Calculated properties

- rhombohedral BiFeO3 (R3c): r2SCAN+U, an upper bound energy barrier for polarization reversal 61.8 meV/atom
- MnGa3O6 (P1): r2SCAN+U, an upper bound energy barrier for polarization reversal 151.7 meV/atom